formula  space group  case  functional  cell volume per atom [Å^3/atom]
orthorhombic TiCoCu2  Pmmm  uniaxial [100] strain of +1.5%  DFT (PBE)  12.6